First-principles data

We ran BEEF-vdW on Fe6MnPdB4 (Amm2) and found that its net magnetization is 1.17 μB per atom. When CsHTe3 (P2_1) is calculated with GGA-PBEsol, the hole conductivity effective mass (directional harmonic mean) is 1.012 m0, the Hill shear modulus is 3.33 GPa, the Hill-averaged Young's modulus is 8.68 GPa, the VRH Poisson's ratio is 0.302 and the polycrystalline P-wave velocity is 1.593 km/s.